Calculations on Zn2Sr [No. 194] with r²SCAN, from the optical spectrum yield a free-carrier plasma frequency ω_p of 4.05 eV.